{"compound": "ordered WS0.5Se1.5", "space_group": "#156", "method": "PBE0", "calculated bandgap [eV]": 1.94}
{"compound": "Mn6IrFeN2", "space_group": "Fm-3m", "system": "-2.4% biaxial strain in the (001) plane", "method": "PBE", "spin polarization ratio near the Fermi energy [%]": 7.74, "maximum local spin moment [Bohr magnetons]": 2.683, "mean biaxial stress (tension positive) [GPa]": -17.12}
{"compound": "ordered Hf0.75Zr0.25O2", "space_group": "#25", "system": "(100)-plane biaxial strain: +1.5%", "method": "WC", "calculated smallest direct gap [eV]": 4.365}
{"compound": "Hf4Nb", "space_group": "#164", "system": "pressure: 2 GPa", "method": "SCAN", "density of states within about 0.2 eV of the Fermi energy [states/eV per atom]": 0.784}
{"compound": "Sb2WS6", "space_group": "#41", "method": "PBEsol", "enthalpy of formation [eV atom⁻¹]": -0.20}
{"compound": "La2Co2AlAs", "space_group": "#99", "system": "(001)-plane biaxial strain: +1.5%", "method": "PBE", "a-axis lattice constant [Å]": 4.277, "c [Å]": 6.999, "density ρ [g cm⁻³]": 6.452, "average nearest-neighbor distance ⟨dNN⟩ [Å]": 2.644, "shortest center-to-vertex distance in the As coordination polyhedron [Å]": 2.453, "d_max from As to its first coordination shell [Å]": 2.453}
{"compound": "VNb2CN2", "space_group": "#5", "method": "rSCAN", "remark": "doubtful: it includes the strain energy of another functional's geometry", "enthalpy of formation [eV atom⁻¹]": -0.99}
{"compound": "TaNiAl2", "space_group": "#139", "method": "rev-vdW-DF2", "density of states within about 0.2 eV of the Fermi energy [states/eV per atom]": 0.862, "mean Fermi speed [10⁵ m/s]": 2.599}